{"compound": "orthorhombic TiIr₂", "space_group": "Cmmm", "method": "MACE-MPA-0 (machine-learned potential)", "polycrystalline shear modulus in the Voigt-Reuss-Hill approximation [GPa]": 119.4, "polycrystalline Young's modulus (Hill) [GPa]": 313.1, "Poisson's ratio (Hill)": 0.311, "longitudinal wave velocity of the polycrystalline aggregate [km s⁻¹]": 5.183, "S-wave velocity of the polycrystalline material [km s⁻¹]": 2.714, "Debye temperature derived from elastic moduli [K]": 368.5}
{"compound": "rhombohedral BaNiF₆", "space_group": "R3̄", "method": "r²SCAN", "polycrystalline shear modulus in the Voigt-Reuss-Hill approximation [GPa]": 20.66, "polycrystalline Young's modulus (Hill) [GPa]": 53.83, "second-order elastic constant C11 [GPa]": 86.73, "second-order elastic constant C12 [GPa]": 29.51, "second-order elastic constant C13 [GPa]": 22.55}
{"compound": "orthorhombic Ti₃Mn₃IrRh₂Sn₃", "space_group": "Imm2", "method": "PET-OMat-S (machine-learned potential)", "polycrystalline shear modulus in the Voigt-Reuss-Hill approximation [GPa]": 93.47, "polycrystalline Young's modulus (Hill) [GPa]": 240.1, "largest normal-mode wavenumber at the simulation cell's Brillouin-zone center [cm^-1]": 268.9, "energy relative to the composition-weighted average of TiMnRhSn and TiMnIrSn in their F4̄3m forms [meV atom⁻¹]": -0.286, "Poisson's ratio (Hill)": 0.284, "longitudinal wave velocity of the polycrystalline aggregate [km s⁻¹]": 5.632}
{"compound": "monoclinic Mg₂SnGe₂O₈", "space_group": "C2/m", "method": "SevenNet-l3i5 (machine-learned potential)", "polycrystalline shear modulus in the Voigt-Reuss-Hill approximation [GPa]": 42.60, "polycrystalline Young's modulus (Hill) [GPa]": 115.7, "largest normal-mode wavenumber at the simulation cell's Brillouin-zone center [cm^-1]": 659.5, "Poisson's ratio (Hill)": 0.357, "longitudinal wave velocity of the polycrystalline aggregate [km s⁻¹]": 6.217, "S-wave velocity of the polycrystalline material [km s⁻¹]": 2.929}
{"compound": "tetragonal MgZn₄O₅", "space_group": "I4̄m2", "method": "PET-MAD-S 1.6 (machine-learned potential)", "polycrystalline shear modulus in the Voigt-Reuss-Hill approximation [GPa]": 41.63, "polycrystalline Young's modulus (Hill) [GPa]": 113.7, "second-order elastic constant C11 [GPa]": 220.4, "second-order elastic constant C12 [GPa]": 76.94, "second-order elastic constant C13 [GPa]": 128.7, "second-order elastic constant C33 [GPa]": 164.0}
{"compound": "monoclinic InGa₂BAs₂P₂", "space_group": "Cm", "method": "GGA-PBEsol", "polycrystalline shear modulus in the Voigt-Reuss-Hill approximation [GPa]": 48.50, "polycrystalline Young's modulus (Hill) [GPa]": 121.2, "largest normal-mode wavenumber at the simulation cell's Brillouin-zone center [cm^-1]": 624.7, "energy relative to the composition-weighted average of InGa₂BAs₄ and InGa₂BP₄ in their Cm forms [meV atom⁻¹]": -2.663, "Poisson's ratio (Hill)": 0.249, "Vickers hardness HV from an empirical formula [GPa]": 7.324}
{"compound": "tetragonal BaHfN₂", "space_group": "P4/nmm", "method": "GGA-PBEsol", "polycrystalline shear modulus in the Voigt-Reuss-Hill approximation [GPa]": 42.91, "polycrystalline Young's modulus (Hill) [GPa]": 114.5, "second-order elastic constant C11 [GPa]": 175.7, "second-order elastic constant C12 [GPa]": 128.6, "second-order elastic constant C13 [GPa]": 78.48}
{"compound": "YSbO4", "space_group": "I41/amd", "method": "MACE-MPA-0 (machine-learned potential)", "polycrystalline shear modulus in the Voigt-Reuss-Hill approximation [GPa]": 46.63, "polycrystalline Young's modulus (Hill) [GPa]": 123.5, "second-order elastic constant C11 [GPa]": 189.7, "second-order elastic constant C12 [GPa]": 55.32, "second-order elastic constant C13 [GPa]": 82.26, "second-order elastic constant C33 [GPa]": 253.0}
{"compound": "monoclinic LaIn₂BiS₄", "space_group": "P2/m", "method": "PET-OMat-S (machine-learned potential)", "polycrystalline shear modulus in the Voigt-Reuss-Hill approximation [GPa]": 18.14, "polycrystalline Young's modulus (Hill) [GPa]": 47.30, "largest normal-mode wavenumber at the simulation cell's Brillouin-zone center [cm^-1]": 243.5, "Poisson's ratio (Hill)": 0.304, "longitudinal wave velocity of the polycrystalline aggregate [km s⁻¹]": 3.515, "S-wave velocity of the polycrystalline material [km s⁻¹]": 1.865}
{"compound": "tetragonal W₂RuAl", "space_group": "I4/mmm", "method": "SevenNet-l3i5 (machine-learned potential)", "remark": "doubtful: the cell is unstable against strain in DFT", "polycrystalline shear modulus in the Voigt-Reuss-Hill approximation [GPa]": 42.55, "polycrystalline Young's modulus (Hill) [GPa]": 121.0, "second-order elastic constant C11 [GPa]": 298.9, "second-order elastic constant C12 [GPa]": 295.1, "second-order elastic constant C13 [GPa]": 198.7, "second-order elastic constant C33 [GPa]": 338.6}
{"compound": "cubic Cs₂MgCdBr₆", "space_group": "Fm3̄m", "method": "GGA-PBEsol", "polycrystalline shear modulus in the Voigt-Reuss-Hill approximation [GPa]": 15.23, "polycrystalline Young's modulus (Hill) [GPa]": 38.87, "second-order elastic constant C11 [GPa]": 53.13, "second-order elastic constant C12 [GPa]": 16.89, "second-order elastic constant C44 [GPa]": 13.56}
{"compound": "tetragonal Ti₃RuCu₄", "space_group": "P4/mmm", "method": "MACE-MPA-0 (machine-learned potential)", "polycrystalline shear modulus in the Voigt-Reuss-Hill approximation [GPa]": 55.42, "polycrystalline Young's modulus (Hill) [GPa]": 148.4, "second-order elastic constant C11 [GPa]": 188.9, "second-order elastic constant C12 [GPa]": 143.6, "second-order elastic constant C13 [GPa]": 119.3, "second-order elastic constant C33 [GPa]": 236.8}
{"compound": "monoclinic VNO", "space_group": "P2₁/c", "method": "PET-OMAD-S (machine-learned potential)", "polycrystalline shear modulus in the Voigt-Reuss-Hill approximation [GPa]": 119.1, "polycrystalline Young's modulus (Hill) [GPa]": 307.9, "Poisson's ratio (Hill)": 0.292, "longitudinal wave velocity of the polycrystalline aggregate [km s⁻¹]": 8.914, "S-wave velocity of the polycrystalline material [km s⁻¹]": 4.827, "Debye temperature derived from elastic moduli [K]": 777.9}
{"compound": "monoclinic H₂Ba₂SOI₂", "space_group": "Cm", "method": "vdW-DF2", "polycrystalline shear modulus in the Voigt-Reuss-Hill approximation [GPa]": 7.47, "polycrystalline Young's modulus (Hill) [GPa]": 20.18, "Poisson's ratio (Hill)": 0.351, "longitudinal wave velocity of the polycrystalline aggregate [km s⁻¹]": 2.803, "S-wave velocity of the polycrystalline material [km s⁻¹]": 1.343}
{"compound": "In2Br4ICl", "space_group": "Cm", "method": "MACE-MPA-0+D3(BJ) (machine-learned potential)", "polycrystalline shear modulus in the Voigt-Reuss-Hill approximation [GPa]": 7.08, "polycrystalline Young's modulus (Hill) [GPa]": 17.76, "Poisson's ratio (Hill)": 0.254}
{"compound": "orthorhombic Nb₂Mo₄RuPt", "space_group": "Pmmm", "method": "PET-OMat-S (machine-learned potential)", "polycrystalline shear modulus in the Voigt-Reuss-Hill approximation [GPa]": 84.25, "polycrystalline Young's modulus (Hill) [GPa]": 225.8, "Poisson's ratio (Hill)": 0.340, "longitudinal wave velocity of the polycrystalline aggregate [km s⁻¹]": 5.586, "S-wave velocity of the polycrystalline material [km s⁻¹]": 2.751, "Debye temperature derived from elastic moduli [K]": 363.9}
{"compound": "Ga3AlPSb3", "space_group": "Amm2", "method": "GGA-PBEsol", "polycrystalline shear modulus in the Voigt-Reuss-Hill approximation [GPa]": 32.08, "polycrystalline Young's modulus (Hill) [GPa]": 80.90, "Poisson's ratio (Hill)": 0.261, "Vickers hardness HV from an empirical formula [GPa]": 4.844, "longitudinal wave velocity of the polycrystalline aggregate [km s⁻¹]": 4.476, "S-wave velocity of the polycrystalline material [km s⁻¹]": 2.545}
{"compound": "rhombohedral CaZnPH", "space_group": "R3̄m", "method": "PET-MAD-S 1.6 (machine-learned potential)", "polycrystalline shear modulus in the Voigt-Reuss-Hill approximation [GPa]": 49.05, "polycrystalline Young's modulus (Hill) [GPa]": 115.8, "second-order elastic constant C11 [GPa]": 140.4, "second-order elastic constant C12 [GPa]": 29.73, "second-order elastic constant C13 [GPa]": 26.02, "second-order elastic constant C33 [GPa]": 104.8}
{"compound": "tetragonal Ga₄AsPSb₂", "space_group": "I4̄", "method": "PET-OMat-S (machine-learned potential)", "polycrystalline shear modulus in the Voigt-Reuss-Hill approximation [GPa]": 35.50, "polycrystalline Young's modulus (Hill) [GPa]": 87.40, "largest normal-mode wavenumber at the simulation cell's Brillouin-zone center [cm^-1]": 321.4, "energy relative to the composition-weighted average of Ga₂AsSb and Ga₂PSb in their I4̄2d forms [meV atom⁻¹]": 1.351, "Poisson's ratio (Hill)": 0.231, "Vickers hardness HV from an empirical formula [GPa]": 5.361}
{"compound": "orthorhombic In₃GaAl₂As₆", "space_group": "Pmm2", "method": "PET-OMAD-S (machine-learned potential)", "polycrystalline shear modulus in the Voigt-Reuss-Hill approximation [GPa]": 28.69, "polycrystalline Young's modulus (Hill) [GPa]": 74.15, "Poisson's ratio (Hill)": 0.292, "Vickers hardness HV from an empirical formula [GPa]": 4.332, "longitudinal wave velocity of the polycrystalline aggregate [km s⁻¹]": 4.422, "S-wave velocity of the polycrystalline material [km s⁻¹]": 2.396}
{"compound": "monoclinic PbZnBr₂I₂", "space_group": "C2/m", "method": "MACE-MPA-0+D3(BJ) (machine-learned potential)", "polycrystalline shear modulus in the Voigt-Reuss-Hill approximation [GPa]": 8.41, "polycrystalline Young's modulus (Hill) [GPa]": 21.67, "Poisson's ratio (Hill)": 0.288}
{"compound": "Mg3Cu4Al", "space_group": "P4/mmm", "method": "PET-OMat-S (machine-learned potential)", "polycrystalline shear modulus in the Voigt-Reuss-Hill approximation [GPa]": 38.98, "polycrystalline Young's modulus (Hill) [GPa]": 100.2, "second-order elastic constant C11 [GPa]": 102.1, "second-order elastic constant C12 [GPa]": 65.33, "second-order elastic constant C13 [GPa]": 66.38, "second-order elastic constant C33 [GPa]": 97.59}
{"compound": "GeSi3O8", "space_group": "Pmmm", "method": "PET-OMAD-S (machine-learned potential)", "polycrystalline shear modulus in the Voigt-Reuss-Hill approximation [GPa]": 184.0, "polycrystalline Young's modulus (Hill) [GPa]": 449.6, "Poisson's ratio (Hill)": 0.222, "longitudinal wave velocity of the polycrystalline aggregate [km s⁻¹]": 10.38, "S-wave velocity of the polycrystalline material [km s⁻¹]": 6.205, "Debye temperature derived from elastic moduli [K]": 1012}
{"compound": "tetragonal ScGa₄N₅", "space_group": "I4̄m2", "method": "PET-OMat-S+D3(BJ) (machine-learned potential)", "polycrystalline shear modulus in the Voigt-Reuss-Hill approximation [GPa]": 77.01, "polycrystalline Young's modulus (Hill) [GPa]": 200.1, "second-order elastic constant C11 [GPa]": 319.6, "second-order elastic constant C12 [GPa]": 49.72, "second-order elastic constant C13 [GPa]": 127.0, "second-order elastic constant C33 [GPa]": 246.2}